DFT-LDA predicts that NbRhCuIn in F-43m has a calculated highest occupied to lowest unoccupied eigenvalue gap of 0.046 eV.

HSE06 hybrid DFT predicts that a neutral vacancy on the gallium sublattice (site 1 of 2) in monoclinic AlGa₂In₄As₇ in Cm, monoclinic (simulation box of 42 atoms) has a calculated highest occupied to lowest unoccupied eigenvalue gap of 0.000 eV.